{"compound": "molybdenum nitride (MoN)", "space_group": "Pnma", "system": "Siᵢ migration, cell edges ordered b < c < a", "method": "RPBE on r2SCAN geometries", "remark": "not checked against measurements; the perfect host can distort, which makes this less sure", "Em along [010] [eV]": 1.39, "Em in the (100) plane [eV]": 1.43, "migration barrier in all three dimensions [eV]": 2.65, "solution energy at the highest saddle point, relative to bulk Si [eV]": 7.52}